{"compound": "tetragonal Hf₄MnPd₁₅", "space_group": "P4/mmm, #123", "method": "r2SCAN", "Hf 5d electron count per atom (filled states)": 2.7, "Hf 5d-band center vs. EF (occupied states) [eV]": -3.40, "Mn 3d electron count per atom (filled states)": 5.4, "Mn 3d-band center vs. EF (occupied states) [eV]": -2.99, "Pd 4d electron count per atom (filled states)": 9.3, "Pd 4d-band center vs. EF (occupied states) [eV]": -3.22}
{"compound": "triclinic C₁₃H₁₄N₂O₃", "space_group": "P1̄, #2", "method": "r2SCAN+rVV10 shifted to the HSE06 gap", "computed absorption onset energy minus bandgap [eV]": 0.00, "photon energy at which the direct absorption coefficient reaches 10 μm⁻¹ [eV]": 3.13, "α_dir(589 nm) [per μm]": 0.00, "ideal PCE at 0.5 μm absorber thickness (direct transitions only) [%]": 3.3}
{"compound": "Ni3OF5", "space_group": "P1", "method": "r2SCAN+U", "C11 [GPa]": 165, "C12 [GPa]": 106, "C13 [GPa]": 94.3, "C22 [GPa]": 178, "C23 [GPa]": 81.0, "C33 [GPa]": 206}
{"compound": "orthorhombic LiGaS₂", "space_group": "Pna2₁, #33", "method": "r2SCAN", "average volume of lithium atoms by Bader partitioning [Å3]": 3.6, "average volume of gallium atoms by Bader partitioning [Å3]": 12.5, "average volume of sulfur atoms by Bader partitioning [Å3]": 32.1}